Calculated properties

tetragonal Lu2Ni4InSi3 (#115)
functional: r2SCAN
crystallographic density Dx: 8.517 g/cm3
average nearest-neighbor distance: 2.442 Å
a: 3.938 Å
c-axis lattice parameter: 9.854 Å
Lu-site bond length averaged over the 17 nearest neighbours: 3.103 Å

tetragonal Mg7MnO8 (#123), +0.5% uniaxial strain along [110]
functional: r2SCAN
maximum atom-resolved spin moment: 4.501 μ_B
median photon energy hν for optical transitions: 11.89 eV
elastic strain energy: 0.196 meV/atom
longitudinal stress in uniaxial tension (+) or compression (−): 1.526 GPa

face-centered cubic Ar
functional: rev-vdW-DF2
average volume per atom: 36.5 Å^3/atom

FeNiSi (P63/mmc)
functional: PET-OMat-S (machine-learned potential)
elastic modulus C44: 48.77 GPa
VRH Poisson's ratio: 0.349
longitudinal sound speed in the polycrystalline material: 6.117 km s⁻¹
polycrystalline shear wave velocity: 2.942 km s⁻¹
ΘD (elastic): 441.6 K

trigonal IrI3 (#162)
functional: r2SCAN+rVV10
average volume per atom: 33.8 Å^3/atom

tetragonal PtPd2Ga (#123)
functional: PBEsol
compression modulus: 209 GPa

cubic RbKZnSe (#216)
functional: HSE06
calculated min. direct gap: 2.396 eV
mh* (harmonic average over directions): 0.617 m_0
GH: 8.70 GPa
Young's modulus E in the Hill approximation: 22.05 GPa
elastic modulus C11: 24.99 GPa
elastic modulus C12: 11.14 GPa

Co2As (I4/mmm)
functional: r2SCAN
enthalpy of formation: -0.01 eV per atom
expt.: Co2As (phase not stated): formation enthalpy = -0.137 eV/atom (298.15 K)